Computed values

TiVO$_4$ in Pc, #7
functional: WC
net spin moment: 0.17 Bohr magnetons per atom